DFT results

r2SCAN meta-GGA gives Ag3AuC4N4S4 (P1) a calculated band gap of 2.5 eV.